rSCAN predicts that alpha-V2O5 (Pmmn) (+3% shear strain between [001] and [010]) has a hole mass (harmonic mean over directions) of 2.504 m_e.
BEEF-vdW gives Pt2GeSi2 (#194) an energy of formation of -0.41 eV/atom.
HSE06+D3 gives ordered Sb2S1.5SeTe0.5 (#156) a lattice constant a of 3.974 Å, a lattice constant c of 19.66 Å, a density of 5.365 g/cm³, a mean distance to the nearest neighbour of 2.783 Å, a shortest distance from S to its first shell of neighbours of 2.658 Å and a longest distance from S to its first shell of neighbours of 2.882 Å.
GGA-PBEsol gives KNCO (#160) a volume of 19.7 Å³/atom.